Simulation summary

With HSEsol, we obtain for MoSeTe in P6$_{3}$mc, No. 186 a calculated band gap of 0.94 eV.
Calculations on RbTlTe (010) in Pnma, No. 62 (10.2 Å thick layer) with HSE06@PBE yield a calculated band gap of 1.83 eV.